terbium(III) sulfide (Tb$_2$S$_3$) (space group Pnma), hafnium substitutional on terbium, direct coordinates 0.01 0.25 0.19, Wyckoff symbol 4c / r2SCAN with HSE06 band edges (remark: 4f levels left out) / transition level above valence band (+1/0): 1.30 eV / transition level below conduction band (+1/0): 0.02 eV
w-aluminum nitride, complex of a germanium substitutional on aluminum and a hydrogen interstitial defect / r2SCAN / transition level above valence band (+2/0): 2.07 eV / transition level above valence band (0/-2): 4.51 eV
Sr$_3$In$_2$P$_4$ (space group Pnnm), dysprosium substitutional on strontium, Wyckoff site 2a, x = 0, y = 0, z = 0 / HSE06 (remark: 4f levels left out) / transition level above valence band (+1/0): 1.32 eV / transition level below conduction band (+1/0): 0.01 eV
stannite Cu$_2$CdSnTe$_4$, chromium substitutional on tin / r2SCAN+rVV10 with HSE06 band edges / transition level above valence band (0/-1): 0.54 eV / transition level below conduction band (0/-1): 0.16 eV
ordered Mg$_{0.125}$Zn$_{0.875}$O (space group P3m1), interstitial oxygen / r2SCAN with HSE06 band edges (remark: further charges may be stable) / transition level above valence band (+1/0): 0.79 eV / transition level below conduction band (+1/0): 2.02 eV / transition level above valence band (0/-2): 2.51 eV / transition level below conduction band (0/-2): 0.30 eV
epsilon-molybdenum trioxide, oxygen vacancy, 2e (0.6, 0.25, 0.18) / HSE06 (remark: further charges may be stable) / transition level above valence band (+2/+1): 2.25 eV / transition level below conduction band (+2/+1): 1.29 eV / transition level above valence band (+1/0): 2.62 eV / transition level below conduction band (+1/0): 0.92 eV
I-copper tungsten sulfide, fluorine substitutional on sulfur / r2SCAN+rVV10 with HSE06 band edges / transition level above valence band (+1/0): 1.30 eV / transition level below conduction band (+1/0): 1.03 eV / transition level above valence band (0/-1): 2.17 eV / transition level below conduction band (0/-1): 0.16 eV
K$_2$Ag$_4$S$_3$ (space group C2/m), interstitial potassium / HSE06 / transition level above valence band (+1/0): 0.86 eV / transition level below conduction band (+1/0): 0.02 eV
strontium stannate (SrSnO$_3$) (space group Imma), tin vacancy / HSE06 (remark: further charges may be stable; The perfect crystal gains by a distortion that a defect or a carrier set off in another calculation, so it is probably unstable at 0 K, and these numbers are for the undistorted form) / transition level above valence band (0/-4): 1.76 eV / transition level below conduction band (0/-4): 1.71 eV
Zr$_5$Ti$_7$O$_{24}$ (space group Pc), oxygen vacancy, Wyckoff site 2a, x = 0.06, y = 0.34, z = 0.33 / DD-RSH-CAM (remark: further charges may be stable) / transition level above valence band (+2/+1): 4.19 eV / transition level below conduction band (+2/+1): 1.60 eV / transition level above valence band (+1/0): 4.37 eV / transition level below conduction band (+1/0): 1.42 eV
FeSbSe (space group P21/c), I on Se's site / r2SCAN with HSE06 band edges / transition level above valence band (+1/0): 0.75 eV / transition level below conduction band (+1/0): 0.42 eV
monoclinic hafnium oxide (space group P2$_1$/c), complex of a sulfur substitutional on oxygen and a scandium substitutional on hafnium / PBE0 (remark: the host may rearrange around S_O–Sc_Hf(+7); S_O–Sc_Hf(+7) may not be converged; S_O–Sc_Hf(+5) may not be converged; a level of S_O–Sc_Hf may be missing) / transition level above valence band (+7/+5): 0.95 eV
thorium nitride iodide (ThNI) (space group P4/nmm), thorium vacancy / HSE06 / transition level above valence band (+2/+1): 1.48 eV / transition level below conduction band (+2/+1): 2.24 eV / transition level above valence band (+1/-4): 1.75 eV / transition level below conduction band (+1/-4): 1.97 eV
beta-yttrium borohydride, hydrogen vacancy / r2SCAN with HSE06 band edges / transition level above valence band (+1/0): 3.84 eV / transition level below conduction band (+1/0): 2.05 eV / transition level above valence band (0/-1): 5.38 eV / transition level below conduction band (0/-1): 0.51 eV
KDyS$_2$ (space group R$\bar{3}$m), cobalt substitutional on dysprosium / r2SCAN+rVV10 with HSE06 band edges (remark: further charges may be stable; 4f levels left out) / transition level above valence band (+3/+1): 0.03 eV / transition level below conduction band (+3/+1): 3.19 eV / transition level above valence band (+1/0): 0.68 eV / transition level below conduction band (+1/0): 2.54 eV / transition level above valence band (0/-1): 1.09 eV / transition level below conduction band (0/-1): 2.13 eV
Ga7AlO12 (space group P-1), F on O's site, site 2i at 0.45 0.22 0.44 / HSE06 / transition level above valence band (+1/0): 4.34 eV / transition level below conduction band (+1/0): 0.04 eV
Cu$_4$Zr$_7$S$_{16}$ (space group R3m), aluminum substitutional on zirconium, Wyckoff site 3a, x = 0, y = 0, z = 0.81 / r2SCAN with HSE06 band edges (remark: further charges may be stable) / transition level above valence band (+1/-1): 0.07 eV / transition level below conduction band (+1/-1): 1.02 eV
Bi$_4$SnS$_7$ (space group P$\bar{3}$m1), sulfur vacancy, Wyckoff 2d, x = 1/3, y = 2/3, z = 0.92 / DD-RSH-CAM (remark: further charges may be stable) / transition level above valence band (+2/+1): 0.97 eV / transition level below conduction band (+2/+1): 0.00 eV / transition level above valence band (+1/0): 0.97 eV / transition level below conduction band (+1/0): 0.00 eV
GaSe2 (space group P1), I on Se's site, site 1a at 0.4 0.49 0.43 / r2SCAN+rVV10 with HSE06 band edges / transition level above valence band (+1/0): 0.62 eV / transition level below conduction band (+1/0): 0.98 eV / transition level above valence band (0/-1): 1.15 eV / transition level below conduction band (0/-1): 0.45 eV
ordered ZnSnAs$_{1.5}$P$_{0.5}$ (space group C2), phosphorus vacancy / HSE06 / transition level above valence band (+1/0): 0.36 eV / transition level below conduction band (+1/0): 0.61 eV / transition level above valence band (0/-1): 0.62 eV / transition level below conduction band (0/-1): 0.35 eV
monoclinic zirconia (space group P2$_1$/c), complex of a magnesium substitutional on zirconium and a niobium substitutional on zirconium / HSE06 / transition level above valence band (-1/-2): 4.24 eV / transition level below conduction band (-1/-2): 0.96 eV / transition level above valence band (-2/-3): 4.83 eV / transition level below conduction band (-2/-3): 0.38 eV
Sr$_2$GeSe$_4$ (space group Ama2), strontium vacancy, Wyck. 4b, frac. coords. 0.25 0.19 0.45 / r2SCAN+rVV10 with HSE06 band edges (remark: further charges may be stable) / transition level above valence band (+2/0): 0.54 eV / transition level below conduction band (+2/0): 2.16 eV / transition level above valence band (-1/-2): 0.99 eV / transition level below conduction band (-1/-2): 1.71 eV
bixbyite indium oxide, complex of a gallium substitutional on indium and an indium vacancy / r2SCAN (remark: the host may rearrange around Ga_In–v_In(+1)) / transition level above valence band (+1/0): 0.27 eV
walstromite (BaCa$_2$Si$_3$O$_9$), fluorine substitutional on oxygen, Wyckoff site 2i, x = 0.4, y = 0.11, z = 0.23 / r2SCAN with HSE06 band edges / transition level above valence band (+1/-1): 4.88 eV / transition level below conduction band (+1/-1): 1.63 eV
IrPS (space group P213), Ir vacancy / r2SCAN with HSE06 band edges (remark: further charges may be stable) / transition level above valence band (+3/+2): 0.52 eV / transition level below conduction band (+3/+2): 2.19 eV / transition level above valence band (+2/+1): 0.71 eV / transition level below conduction band (+2/+1): 2.00 eV / transition level above valence band (+1/0): 0.89 eV / transition level below conduction band (+1/0): 1.82 eV
AgInW2O8 (space group P2/c), In on Ag's site / HSE06 (remark: further charges may be stable) / transition level above valence band (+2/0): 2.52 eV / transition level below conduction band (+2/0): 1.00 eV
Mg$_5$CdS$_6$ (space group C2/m), nitrogen substitutional on sulfur, Wyckoff 8j, x = 0.24, y = 0.17, z = 0.25 / HSE06 / transition level above valence band (+1/-1): 0.44 eV / transition level below conduction band (+1/-1): 2.62 eV
4H-SiC (space group P63mc), B on C's site next to vanadium (V, which isn't a vacancy) on Si's site / HSE06 / transition level above valence band (0/-1): 2.06 eV / transition level below conduction band (0/-1): 1.08 eV / transition level above valence band (-1/-2): 2.88 eV / transition level below conduction band (-1/-2): 0.26 eV
La$_2$AgP$_2$O (space group C2/m), phosphorus vacancy, Wyckoff site 4i, x = 0.45, y = 0, z = 0.55 / r2SCAN with HSE06 band edges / transition level above valence band (+1/0): 0.57 eV / transition level below conduction band (+1/0): 0.01 eV
indium antimonide-I, hydrogen interstitial defect / r2SCAN+rVV10 with HSE06 band edges / transition level above valence band (+1/0): 0.36 eV / transition level below conduction band (+1/0): 0.00 eV
Sr3W2O9 (space group C2/c), interstitial Sr / DD-RSH-CAM (remark: further charges may be stable) / transition level above valence band (+2/+1): 4.30 eV / transition level below conduction band (+2/+1): 1.15 eV / transition level above valence band (+1/0): 4.51 eV / transition level below conduction band (+1/0): 0.95 eV
strontium gallium tantalate (Sr$_2$GaTaO$_6$) (space group I4/m), titanium substitutional on tantalum / r2SCAN with HSE06 band edges / transition level above valence band (0/-1): 0.90 eV / transition level below conduction band (0/-1): 4.76 eV / transition level above valence band (-1/-2): 5.04 eV / transition level below conduction band (-1/-2): 0.62 eV